Compound & Symmetry & Functional & Theoretical direct gap E$_g$^dir [eV] & Theoretical fundamental gap including spin–orbit effects [eV] \\
\hline
Mg$_3$MoO$_6$ & R$\bar{3}$ & HSE & 3.96 & 3.83 \\